RPBE run on As diffusion along the coincidence interface of Rh(111) with Al-terminated α-Al2O3(0001), 3:1 supercell match, relative rotation 30°, with the strain (-2.2% and -2.2%) applied to Al2O3 (remark: the same calculation in r2SCAN missed its lab check; an idealized interface; the cell's two interfaces act on each other across the thin layer) finished: ΔE_sub of As relative to the most stable As state there = 0.00 eV, ΔE(As_Rh–V_Rh) vs. the lowest-energy As configuration there = 0.07 eV